Relaxed structures from a DFT study of Hf(NH3)I4 adsorbed on Hf/N-terminated HfN(100)

They can include metastable forms and reference structures, such as a clean host or a free molecule. Learned potentials proposed many of the starting structures, and made any amorphous part.

A slab (H3Hf41I4N41), relaxed in rev-vdW-DF2 with the first 40 atoms held:
89
Lattice="10.1277 0 0 0 10.1277 0 0 0 25" pbc="T T F"
N 0.01 0 6
Hf 5.074 0 6
N 3.048 1.013 6
Hf 8.112 1.013 6
Hf 1.023 2.026 6
N 6.087 2.026 6
Hf 4.061 3.038 6
N 9.125 3.038 6
N 2.035 4.051 6
Hf 7.099 4.051 6
Hf 0.01 5.064 6
N 5.074 5.064 6
Hf 3.048 6.077 6
N 8.112 6.077 6
N 1.023 7.089 6
Hf 6.087 7.089 6
N 4.061 8.102 6
Hf 9.125 8.102 6
Hf 2.035 9.115 6
N 7.099 9.115 6
Hf 0.01 0 8.265
N 5.074 0 8.265
Hf 3.048 1.013 8.265
N 8.112 1.013 8.265
N 1.023 2.026 8.265
Hf 6.087 2.026 8.265
N 4.061 3.038 8.265
Hf 9.125 3.038 8.265
Hf 2.035 4.051 8.265
N 7.099 4.051 8.265
N 0.01 5.064 8.265
Hf 5.074 5.064 8.265
N 3.048 6.077 8.265
Hf 8.112 6.077 8.265
Hf 1.023 7.089 8.265
N 6.087 7.089 8.265
Hf 4.061 8.102 8.265
N 9.125 8.102 8.265
N 2.035 9.115 8.265
Hf 7.099 9.115 8.265
Hf 8.112 1.013 10.528
Hf 1.032 2.035 10.505
Hf 4.053 3.071 10.518
Hf 7.09 4.06 10.505
Hf 0.042 5.072 10.518
Hf 6.054 7.081 10.518
Hf 9.135 8.093 10.505
Hf 2.044 9.083 10.518
Hf 5.065 10.118 10.506
N 3.048 1.013 10.577
N 6.078 2.028 10.563
N 9.127 3.047 10.563
N 2.038 4.051 10.584
N 5.074 5.066 10.584
N 8.112 6.077 10.577
N 1.023 7.087 10.584
N 4.059 8.102 10.584
N 7.097 9.106 10.563
N 0.019 10.125 10.563
Hf 3.049 6.077 10.672
Hf 10.121 -0.001 12.699
Hf 3.048 1.013 12.709
Hf 6.104 2.027 12.699
Hf 9.126 3.021 12.699
Hf 8.112 6.077 12.709
Hf 7.098 9.132 12.699
N 5.083 0.034 12.754
N 1.014 1.992 12.754
N 4.074 3.003 12.778
N 7.134 4.042 12.753
N 10.103 5.051 12.778
Hf 1.01 7.097 12.85
N 6.121 7.102 12.779
N 9.091 8.111 12.754
N 2.023 9.15 12.778
N 8.112 1.013 12.869
Hf 2.028 4.038 12.85
Hf 5.086 5.057 12.851
N 3.048 6.077 12.903
Hf 4.068 8.115 12.851
Hf 3.052 6.075 15.173
I 1.756 3.516 15.734
I 5.614 4.788 15.733
I 0.485 7.358 15.735
I 4.326 8.645 15.734
N 3.102 6.062 17.607
H 3.101 5.105 17.974
H 2.288 6.544 18
H 3.941 6.529 17.963

A slab (H3Hf41I4N41), relaxed in rev-vdW-DF2 with the first 40 atoms held:
89
Lattice="10.1277 0 0 0 10.1277 0 0 0 25" pbc="T T F"
N 0.01 0 6
Hf 5.074 0 6
N 3.048 1.013 6
Hf 8.112 1.013 6
Hf 1.023 2.026 6
N 6.087 2.026 6
Hf 4.061 3.038 6
N 9.125 3.038 6
N 2.035 4.051 6
Hf 7.099 4.051 6
Hf 0.01 5.064 6
N 5.074 5.064 6
Hf 3.048 6.077 6
N 8.112 6.077 6
N 1.023 7.089 6
Hf 6.087 7.089 6
N 4.061 8.102 6
Hf 9.125 8.102 6
Hf 2.035 9.115 6
N 7.099 9.115 6
Hf 0.01 0 8.265
N 5.074 0 8.265
Hf 3.048 1.013 8.265
N 8.112 1.013 8.265
N 1.023 2.026 8.265
Hf 6.087 2.026 8.265
N 4.061 3.038 8.265
Hf 9.125 3.038 8.265
Hf 2.035 4.051 8.265
N 7.099 4.051 8.265
N 0.01 5.064 8.265
Hf 5.074 5.064 8.265
N 3.048 6.077 8.265
Hf 8.112 6.077 8.265
Hf 1.023 7.089 8.265
N 6.087 7.089 8.265
Hf 4.061 8.102 8.265
N 9.125 8.102 8.265
N 2.035 9.115 8.265
Hf 7.099 9.115 8.265
Hf 8.083 1.005 10.523
Hf 1.036 2.014 10.508
Hf 4.072 3.005 10.518
Hf 7.09 4.038 10.503
Hf 0.009 5.063 10.522
Hf 3.056 6.089 10.505
Hf 6.08 7.122 10.52
Hf 9.119 8.11 10.52
Hf 2.071 9.122 10.518
N 0.013 0 10.569
N 3.049 1.012 10.577
N 6.084 2.026 10.57
N 9.126 3.029 10.564
N 2.044 4.049 10.567
N 5.073 5.064 10.576
N 8.103 6.078 10.556
N 1.027 7.096 10.568
N 4.064 8.102 10.571
N 7.102 9.118 10.576
Hf 5.07 0.003 10.681
Hf 0.029 0.004 12.699
Hf 9.121 3.046 12.704
Hf 2.022 4.047 12.702
N 7.11 4.089 12.743
Hf 5.074 5.073 12.711
N 3.032 6.039 12.741
Hf 8.132 6.063 12.687
Hf 1.021 7.074 12.707
N 8.151 1.013 12.793
N 0.992 2.036 12.757
Hf 6.095 2.052 12.839
N 4.05 3.075 12.783
N 6.113 7.06 12.785
Hf 4.049 8.083 12.84
N 9.136 8.103 12.829
N 2.007 9.1 12.781
Hf 7.103 9.114 12.817
N 5.082 0.001 12.938
Hf 3.043 1.017 12.858
N 0.012 5.057 12.857
H 7.801 8.138 15.241
Hf 5.105 10.101 15.182
N 7.433 9.099 15.312
H 8.241 9.739 15.317
I 2.589 1.208 15.741
I 6.481 2.479 15.682
I 3.972 7.484 15.674
H 7.06 9.156 16.306
I 5.623 9.835 18.105
